Simulation summary

metathesis reaction Ti(CH3)Cl3 + SiCl4 → TiCl4 + SiCl3CH3 in the gas phase by CCSD(T)//ωB97X-D3(BJ) (remark: not checked against measurements; its basis overbinds saddles with such heavy atoms, so the barrier is probably too low) => activation enthalpy at 298 K (from separated reactants, singlet path) 145.8 kJ/mol